Simulation summary

r²SCAN+rVV10 with HSE06 band edges run on BaYAgSe3 (Cmcm, #63), point defect Sr_Ag, in the growth that favours it most finished: E_form at the VBM (q = +1) = 2.08 eV, E_form at the VBM (q = 0) = 4.11 eV
r²SCAN+rVV10 with HSE06 band edges run on ordered Mg0.5Cd0.5Se (P3m1, #156), vanadium replacing Mg finished: charge-state transition level (+/0) referenced to the VBM = 1.47 eV, donor ionization energy (+/0) = 0.90 eV
DFT (r2SCAN) run on ErOs2 (P63/mmc), (10-10) surface, ending in Er2Os over 2 Os finished: mean of the two principal surface stresses (tension positive) = 3.4 N/m
DFT (r2SCAN) run on YRuGa3 (Pm-3m), (110) surface, ending in 2 Ga over Y2Ru2 finished: workfunction = 4.19 eV